Computed values

rhombohedral LaAlO3 in R-3c, Au on Al's site; DD-RSH-CAM (remark: this charge state isn't settled); nearest-neighbour Au–O distance, charge state +2: 1.94 Å; off-center displacement of Au (charge state +2): 0.00 Å; nearest-neighbour Au–O distance, charge state +1: 1.96 Å; off-center displacement of Au (charge state +1): 0.00 Å; nearest-neighbour Au–O distance, charge state 0: 2.08 Å; off-center displacement of Au (charge state 0): 0.00 Å
Ta on Zr's site in free-standing monolayer 1T-ZrSe2; hybrid DFT (HSE06) (remark: a lower bound, as the guest's own compounds aren't counted; not checked against measurements); formation energy of the neutral defect under Zr-rich conditions, with μ_Ta referenced to bcc Ta: 2.37 eV; formation energy of the neutral defect under Se-rich conditions, with μ_Ta referenced to bcc Ta: -2.34 eV
the reaction CCHCHCCHO* → CCHCHCCO* + H* on Rh(211); r2SCAN+rVV10//rev-vdW-DF2 (remark: not checked against measurements; the slab's lower magnetic state isn't used); ΔrE for separately adsorbed species: -0.04 eV
adlayer of dmbd on Ru(0001), 1.02 nm² cell, dmbd: 2,3-dimethylbutadiene; RPBE//rev-vdW-DF2 (remark: not checked against measurements); coverage-averaged adsorption energy at 1.0/nm², per adsorbate, negative when stable: -0.68 eV; coverage-averaged adsorption energy at 2.0/nm², per adsorbate, negative when stable: -0.30 eV; coverage-averaged adsorption energy at 2.9/nm², per adsorbate, negative when stable: 0.16 eV
wurtzite-structure AlN with 4.17% of its cation sites occupied by Y, stress-free, one Al46Y2N48 SQS, homogeneous ferroelectric reversal along the path through the layered-hexagonal nonpolar reference; DFT (r2SCAN); spontaneous polarisation along c, taken as half the switched charge: 131.3 μC/cm²
binding of the C2H4NO2⁻ anion to [Sn(H2O)5]²⁺ yielding [Sn(C2H4NO2)(H2O)2]⁺ + 3 H2O in water, ligand, in any protonation state: glycinate; ωB97M-V/SMD//B3LYP-D4 with 12 explicit outer waters plus a DLPNO-CCSD(T) correction found without them (remark: the same calculation in ωB97M-V/SMD missed its lab check; the method's mean absolute error on like measurements is 2.3 log units); log stability constant (log₁₀ K) at 25 °C: 8.6
one Ga atom filling a single Ru vacancy 4.2 Å beneath the Al/Ru-terminated (110) facet of RuAl; BEEF-vdW on rescaled rev-vdW-DF2 geometries (remark: the same calculation in rev-vdW-DF2 missed its lab check on pure metals); substitution energy of Ga for Ru (Ga referenced to gas-phase GaH3 minus 3/2 H2, Ru to solid Ru): -0.72 eV
ZrO2 + 3.12 at.% Sr (cation basis), orthorhombic Pbca, antipolar, with 1.56% of O sites empty to balance the dopant charge, on a (111) polar-phase template at -1% epitaxial strain, in its own energetically favored orientation, one Zr31SrO63 quasirandom configuration; HSE06 on r2SCAN+rVV10 geometries (remark: not checked against measurements); shift of the highest occupied level from its position in the polar Pca2_1 film, using anion alignment: -0.12 eV; conduction band edge relative to that of the polar Pca21 film, with levels aligned at the anions: 0.18 eV